DFT results

crystal; case; method; remark; ¹¹⁵In isotropic hyperfine constant [MHz]; axial hyperfine parameter b for indium-115 (with A∥ = a + 2b) [MHz]
cubic indium sesquioxide; (F_{O}–C_{O}) defect complex, charge 0, spin 1/2, about C1 symmetry, nucleus: In with 4 O at 2.11 to 2.23 Å and 1 C at 2.17 Å, 2.17 Å from the atom with the most spin; HSE06; "this charge is never the stable one; the isotropic part lacks core polarization"; 62.4; 18.9